Within DFT-PBEsol, the Al6Cu2NiPt (010) surface in Cm (film 4.1 angstroms in thickness) is found to have a calculated electronic band gap of 0.00 eV.